Computed values

crystal & symmetry & case & functional & remark & isotropic part of the ¹¹⁵In hyperfine interaction [MHz] & ¹¹⁵In dipolar hyperfine coupling T (A∥ = A$_{iso}$ + 2T) [MHz] \\
\hline
monoclinic InGaZnO$_{4}$ & P2/m & vacancy–tin defect pair (Vac$_\text{Ga}$–Sn$_\text{In}$), Ga and Zn ordered in rows, charge -1, spin 1/2, on the In site with 6 O at a mean 2.19 Å, about C1 symmetry, nucleus: In with 6 O at 2.13 to 2.31 Å, 4.82 Å from the atom with the most spin & DD-PBE0 on HSE06 geometries & the isotropic part lacks core polarization & -3.89 & 0.17 \\
bixbyite In$_{2}$O$_{3}$ & - & chromium replacing indium, charge +1, spin 1, on the In site with 6 O at a mean 2.19 Å, about C2 symmetry, nucleus: In with 6 O at 2.16 to 2.30 Å, 3.35 Å from the atom with the most spin, mean of 2 alike & PBEsol on HSE06 geometries & the isotropic part lacks core polarization & 72.8 & 1.34 \\
zincblende InP & - & phosphorus–indium divacancy (Vac$_\text{P}$–Vac$_\text{In}$), charge -1, spin 1/2, about C3v symmetry, nucleus: In with 4 P at 2.56 to 2.58 Å, 4.01 Å from the atom with the most spin, mean of 6 alike & r²SCAN on HSE06 geometries & this charge is never the stable one; the isotropic part lacks core polarization; in a test radical the isotropic part was over 25% off the all-electron value & 35.8 & 2.50 \\